Calculated properties

## SnPdHf in No. 186, neutral Sn(Hf), supercell size: 36 atoms
PBEsol results
electronic DOS in a window of about ±0.4 eV centered on the Fermi energy: 0.338 states/eV per atom

## ZnRhHfSc in No. 216, neutral V(Rh), 32-atom cell, μ_i = μ_i(pure element)
r²SCAN results
defect formation enthalpy ΔH_f: 3.02 eV